DFT results

| Formula | Symmetry | System | Functional | Heat of solution of Al [eV] | Heat of solution of Al at saturation [eV] | Change of volume by one atom of Al [Å³] |
|---|---|---|---|---|---|---|
| Sc3Si5 | P-62m | dilute Al solute | DFT-r2SCAN | -0.12 | 0.10 | 3.9 |
| NiSi | Pmmn | dilute Al solute | DFT-r2SCAN | -0.61 | 0.31 | 1.4 |
| Zr₇N₈ | P-1 | dilute Al solute | DFT-r2SCAN | -0.79 | 1.50 | -5.7 |
| ZrSi2-type HfSi₂ | - | dilute Al solute | DFT-r2SCAN | -0.15 | -0.15 | 2.2 |
| Co₄Ir₃ | Immm | dilute Al solute | DFT-r2SCAN | -1.62 | 0.45 | 3.5 |
| Ta₂Mo₂C₃ | C2/m | dilute Al solute | DFT-r2SCAN | 0.57 | 1.36 | -3.1 |